Task: estimate the r2SCAN result for Ca$_2$AgGa (No. 38).
Answer: formation energy -0.38 eV/atom

Task: estimate the r2SCAN result for Na$_4$V$_2$O$_7$ (No. 15).
Answer: average volume per atom 14.8 Å3/atom

Task: estimate the r2SCAN result for alpha-AgGaO$_2$ (No. 166).
Answer: formation energy -1.42 eV/atom

Q: What does r²SCAN+U give for Ba2CrO4 (Pnma)?
A: The maximum magnetic moment on an individual atom is 1.48 μ_B, the saturation magnetisation μ_0M_s is 0.00 T and the magnetic energy difference ΔE = E$_{other}$ − E$_{FM}$ (lowest-energy other order) is -1 meV per magnetic atom.